Simulation summary

## H-covered Si(001)-2×1 with unrebonded SB steps, reaction SiH4(g) + H* → SiH3* + H2(g) (exchange with a surface group; the molecule's Si atom gives one of its own H atoms to the leaving group, and takes the surface's) at a surface Si atom at a step's edge, 4.73 nm² cell
RPBE//r2SCAN+rVV10 results
remark: not checked against measurements
E_ads before reaction (negative = bound): 0.15 eV
energy of reaction between isolated reactants and isolated products: 0.32 eV
reaction energy to the adsorbed product state, referenced to the separated reactants, before desorption: 0.33 eV
ΔE_des of the gaseous product: -0.01 eV

## amorphous SiO2 with 4.1 OH per nm², etch step (*O)2SiF2 + HCl(g) → (*O)SiClF2 + *OH (HCl breaking the Si-O back bond; once the site has reacted with 1 HF), at a site where one Si atom starts bonded to F at 1.57, F at 1.58, O at 1.59, O at 1.61 Å, 1.45 nm² cell
rev-vdW-DF2//r2SCAN+rVV10 results
remark: not checked against measurements; one patch of a glass that a learned potential made; one site of one small amorphous model; the surface is metastable, as it has a lower form
E_ads before reaction (negative = bound): -0.39 eV
ΔE from the separated reactants to the product: -0.03 eV
reaction energy relative to the separated reactants, at the most favorable site found: -0.11 eV

## Ge(110) surface with each topmost Ge atom bonded to one H atom, etch step (*Ge)(*GeH)2GeF + H2O(g) → (*Ge)(*GeH)GeF(OH) + *GeH2 (H2O breaking the Ge-Ge chain bond), 1.36 nm² surface cell
HSE06-D3(BJ)//r2SCAN+rVV10 with a ωB97M-V cluster correction results
remark: not checked against measurements
adsorption energy E_ads before reaction (negative = exothermic): -0.29 eV
reaction energy ΔEr (product relative to isolated reactants): 0.76 eV

## (0001) surface of β-Si₃N₄ covered by 6.0 NH₂ and 6.0 NH per nm², reaction N-H* + WCl5 → N-WCl4* + HCl (first ligand exchange), 1.50 nm² surface cell
rev-vdW-DF2//r2SCAN+rVV10 results
remark: not checked against measurements
E_ads before reaction (negative = bound): -1.36 eV
reaction energy to the adsorbed product state, referenced to the separated reactants, before desorption: -0.84 eV

## amorphous HfO₂ surface with an F coverage of 6.7 nm⁻², ligand transfer F* + SiHCl(CH3)2 → Cl* + SiHF(CH3)2, which hands Cl to a top Hf atom (originally bonded to 5 F and 1 O), 1.19 nm² surface cell
rev-vdW-DF2//r2SCAN+rVV10 results
remark: not checked against measurements; one patch of a glass that a learned potential made; the surface is metastable, as it has a lower form
E_ads before reaction (negative = bound): -0.85 eV
E_rxn, isolated reactants to isolated products: -0.10 eV
reaction energy to the adsorbed products, referenced to the separated reactants, excluding desorption: -0.53 eV
energy change on desorption of the gaseous product: 0.43 eV

## unpassivated, adsorbate-free Si(001) surface, 2×1, reaction SnH4(g) → SnH3* + H* (dissociative adsorption) at neighbouring atoms of two dimers in one row (bare Ge and bare Ge), 2.36 nm² surface cell
r2SCAN+rVV10 results
remark: not checked against measurements
E_ads before reaction (negative = bound): -0.58 eV